Computed values

Q: What does PET-MAD-S 1.6 (machine-learned potential) give for Nb6TiV [No. 123]?
A: The formation energy is 0.02 eV/atom.

Task: estimate the DFT-HSE06 result for ClLuSe [No. 216].
Answer: formation energy -2.01 eV/atom

Q: What does DFT-PBEsol give for Ga4SiGeSe2 [I-4]?
A: The formation energy is -0.25 eV/atom.

Task: estimate the r2SCAN+D3(BJ) result for Ge2NbTiY2 [No. 115].
Answer: formation energy -0.80 eV/atom